compound; space group; theory; formation energy [eV per atom]
FeGa2F9; P-3c1; r2SCAN+rVV10; -2.83
CdAlSbTe; Pmn2_1, No. 31; DFT (r2SCAN); -0.41
ScHfOs2; Fm-3m, No. 225; DFT (r2SCAN); -0.61
Sc17TiB36; R-3m, No. 166; DFT (r2SCAN); -0.91
FeAl8Si7O28; P1, No. 1; PBE0; -2.88
ScAl2Si; P4/mmm, No. 123; DFT (r2SCAN); -0.38
Pb3Bi2Po2S4; R-3m, No. 166; r2SCAN+rVV10; -0.48
Ti3NbC4; Cmmm, No. 65; r2SCAN+rVV10; -0.96